DFT results

formula, theory, remark, thermodynamic energy threshold E_thr at 0 K [eV]
the gas-phase ion-pair formation e⁻ + In(allyl)Me2 → InMe2⁺ + allyl⁻ + e⁻, PBE0-D3(BJ)//ωB97X-D3(BJ), not checked against measurements, 7.36